formula; theory; remark; result
glassy 34.4Ta2O5-29.5Sc2O3-36.1HfO2 (mol%); r²SCAN; a learned potential made the glass; static dielectric constant 20.3
amorphous Sn73In27 oxide; r2SCAN+rVV10; a learned potential made the glass; "mass per unit volume 6.750 g/cm3; Young's modulus 124 GPa; average cation coordination 5.90; average bond length d_avg 2.097 angstrom; formation energy per atom -1.76 eV/atom"
amorphous GeSbSe (atomic ratio Ge:Sb:Se = 25:7:68); r2SCAN with HSE06's shift; a learned potential made the glass; refractive index at 1550 nm 2.589
amorphous Hf50Y39Si11 oxynitride with 13% N; r²SCAN; a learned potential made the glass; static dielectric constant 17.7
amorphous Zn₁₇.₈Sn₁₅In₇.₇O₅₉.₄; r²SCAN; a learned potential made the glass; static dielectric constant 15.3
amorphous Sb20Si16Se64; r2SCAN+rVV10; a learned potential made the glass; "mass per unit volume 4.294 g/cm3; Young's modulus 16.0 GPa; average CN 2.58; average bond length d_avg 2.460 angstrom; formation energy per atom -0.296 eV/atom"
amorphous Hf₁₉.₉Y₁₃.₂Sr₃.₇O₆₃.₂; r2SCAN with HSE06's shift; a learned potential made the glass; "calculated Tauc band gap 5.45 eV; refractive index at 633 nm 2.009"
amorphous Sb17Ge9Se74; r2SCAN with HSE06's shift; "a learned potential made the glass; this method failed a lab check: Tauc gap, between like materials"; calculated Tauc band gap 1.39 eV
amorphous Ge27As22Se27S24; r²SCAN; a learned potential made the glass; static dielectric constant 10.8
amorphous GaSbTe (atomic ratio Ga:Sb:Te = 14:21:65); r²SCAN; a learned potential made the glass; static dielectric constant 34.2
amorphous GeAsSeS (atomic ratio Ge:As:Se:S = 29:22:27:22); r2SCAN+rVV10; a learned potential made the glass; "mass per unit volume 4.009 g/cm3; Young's modulus 22.2 GPa; average CN 2.79; average bond length d_avg 2.376 angstrom; formation energy per atom -0.128 eV/atom"
amorphous AsSbS (atomic ratio As:Sb:S = 37:23:40); r2SCAN with HSE06's shift; "a learned potential made the glass; this method failed a lab check: Tauc gap, between like materials"; calculated Tauc band gap 1.12 eV
amorphous SiCN:H (36 at.% Si, 16 at.% C, 37 at.% N and 11 at.% H, 2.983 g/cm3); r2SCAN with HSE06's shift; "a learned potential made the glass; this method failed a lab check: refractive index"; refractive index at 633 nm 2.218
amorphous Ti75Si15Al10 oxide; r²SCAN; a learned potential made the glass; static dielectric constant 20.5
amorphous Si–Al–La–O–N (20.8 at.% Si, 15.5 at.% Al, 4.5 at.% La, 35 at.% O and 24.3 at.% N); r2SCAN+rVV10; a learned potential made the glass; "mass per unit volume 3.557 g/cm3; Young's modulus 164 GPa; average cation coordination 4.49; average bond length d_avg 1.914 angstrom; formation energy per atom -2.34 eV/atom"
amorphous Hf54Al32Y14 oxynitride with 22% N; r2SCAN+rVV10; a learned potential made the glass; "mass per unit volume 7.372 g/cm3; Young's modulus 150 GPa; average cation coordination 5.62; average bond length d_avg 2.085 angstrom; formation energy per atom -3.12 eV/atom"
amorphous Ta₂₀.₄Hf₇.₂Si₂.₄O₇₀.₁; r2SCAN+rVV10; a learned potential made the glass; "mass per unit volume 7.441 g/cm3; Young's modulus 102 GPa; average cation coordination 5.62; average bond length d_avg 1.975 angstrom; formation energy per atom -3.16 eV/atom"
amorphous Zr₁₄Ti₁₀.₃Hf₉O₆₆.₇; r2SCAN+rVV10; a learned potential made the glass; "mass per unit volume 6.004 g/cm3; Young's modulus 132 GPa; average cation coordination 6.17; average bond length d_avg 2.070 angstrom; formation energy per atom -3.56 eV/atom"
amorphous In81W19 oxide; r2SCAN+rVV10; a learned potential made the glass; "mass per unit volume 6.956 g/cm3; Young's modulus 91.2 GPa; average cation coordination 5.66; average bond length d_avg 2.107 angstrom; formation energy per atom -1.91 eV/atom"
amorphous La–Zr–Si–O–N (22.4 at.% La, 16.2 at.% Zr, 2.9 at.% Si, 32.2 at.% O and 26.3 at.% N); r²SCAN; a learned potential made the glass; static dielectric constant 26.0
amorphous In₁₄.₂Sn₁₃.₄Ga₆.₇Al₃O₆₂.₇; r2SCAN+rVV10; a learned potential made the glass; "mass per unit volume 6.326 g/cm3; Young's modulus 119 GPa; average cation coordination 5.54; average bond length d_avg 2.065 angstrom; formation energy per atom -1.92 eV/atom"
amorphous Ta₂₄.₆Nb₄O₇₁.₄; r2SCAN+rVV10; a learned potential made the glass; "mass per unit volume 7.035 g/cm3; Young's modulus 87.5 GPa; average cation coordination 5.61; average bond length d_avg 1.954 angstrom; formation energy per atom -3.00 eV/atom"
amorphous SiTeSe (atomic ratio Si:Te:Se = 24:26:50); r2SCAN+rVV10; a learned potential made the glass; "mass per unit volume 4.001 g/cm3; Young's modulus 12.6 GPa; average CN 2.50; average bond length d_avg 2.401 angstrom; formation energy per atom -0.237 eV/atom"
amorphous La₃₄.₄Sc₅.₆O₆₀; r2SCAN with HSE06's shift; a learned potential made the glass; "calculated Tauc band gap 4.88 eV; refractive index at 633 nm 2.096"
amorphous GeTeSe (atomic ratio Ge:Te:Se = 5:57:38); r2SCAN+rVV10; a learned potential made the glass; "mass per unit volume 5.204 g/cm3; Young's modulus 17.7 GPa; average CN 2.29; average bond length d_avg 2.635 angstrom; formation energy per atom 0.0633 eV/atom"
amorphous Si79Zr14Ba7 oxynitride with 77% N; r2SCAN with HSE06's shift; a learned potential made the glass; "calculated Tauc band gap 3.45 eV; refractive index at 633 nm 2.074"
amorphous Al oxynitride with 43% N; r²SCAN; a learned potential made the glass; static dielectric constant 9.45
amorphous Al61Mg23Ca16 oxynitride with 47% N; r2SCAN with HSE06's shift; a learned potential made the glass; "calculated Tauc band gap 3.69 eV; refractive index at 633 nm 1.907"
amorphous Hf₁₅.₃Al₈Si₆.₂Zr₅.₂O₆₅.₃; r2SCAN+rVV10; a learned potential made the glass; "mass per unit volume 6.309 g/cm3; Young's modulus 132 GPa; average cation coordination 5.48; average bond length d_avg 1.990 angstrom; formation energy per atom -3.45 eV/atom"
amorphous Hf₁₇.₁Nb₉.₃Ta₄.₇O₆₉; r2SCAN with HSE06's shift; a learned potential made the glass; "calculated Tauc band gap 4.53 eV; refractive index at 633 nm 2.102"
amorphous Hf51Al49 oxide; r2SCAN with HSE06's shift; a learned potential made the glass; "calculated Tauc band gap 5.83 eV; refractive index at 633 nm 1.935"
amorphous Sn61Zr24Si15 oxide; r2SCAN+rVV10; a learned potential made the glass; "mass per unit volume 5.599 g/cm3; Young's modulus 107 GPa; average cation coordination 5.72; average bond length d_avg 2.042 angstrom; formation energy per atom -2.34 eV/atom"